formula, system, functional, remark, result
α-cristobalite SiO2(101) with 4.9 single silanols per nm², "reaction O-Fe(acac)2* + H2O → O-Fe(OH)(acac)* + Hacac (co-reactant's ligand exchange; following O-H* + Fe(acac)3 → O-Fe(acac)2* + Hacac; the grafted Fe is bonded to one O of the surface), 1.63 nm² cell", HSE06-D3(BJ)//r2SCAN+rVV10, r2SCAN+rVV10 missed its lab check on barriers; a higher saddle may lie on the way; a lower path may exist, "activation barrier relative to the adsorbed state 1.00 eV; TS energy vs. separated reactants 0.21 eV; reverse barrier from the adsorbed products 0.08 eV; energetic span of the reaction path, desorption included (largest rise from any state to a later one) 1.55 eV"
Ge(110):H (1 H per top Ge), "etch step (*Ge)(*GeH)2GeH + HF(g) + H2O(g) → (*GeH)2GeHF + *GeH + H2O(g) (HF breaking the Ge-Ge back bond, with H2O as the proton's relay), 1.36 nm² cell", HSE06-D3(BJ)//r2SCAN+rVV10, r2SCAN+rVV10 missed its lab check on barriers, "activation barrier relative to the adsorbed reactants 1.83 eV; ETS (relative to separated reactants) 1.18 eV; reverse barrier from the adsorbed products 0.86 eV; overall reaction barrier, taken as the greatest climb from any state to a later one on the energy profile including desorption 1.83 eV"
otherwise clean Si(001)-2×1, "reaction F* + H* → HF(g) (recombinative desorption) at facing atoms of two dimer rows (Si-F and Si-H), 2.36 nm² cell", RPBE//r2SCAN+rVV10, "r2SCAN+rVV10 missed its lab check on barriers; a state with two lone dangling bonds may have a lower, spin-polarized form", "forward reaction barrier, Ea,fwd 2.61 eV; reverse barrier from the adsorbed products 0.60 eV"
"NH2/NH-terminated β-Si3N4(10-10) (4.5 NH2 nm⁻², 4.5 NH nm⁻²)", "reaction N-H* + HfCl4 → N-HfCl3* + HCl (first ligand exchange), 1.32 nm² cell", RPBE//r2SCAN+rVV10, r2SCAN+rVV10 missed its lab check on barriers, "activation barrier, largest rise from a minimum to a saddle 0.62 eV; TS energy vs. separated reactants -0.18 eV; reverse reaction barrier, largest minimum-to-saddle-point rise 0.29 eV"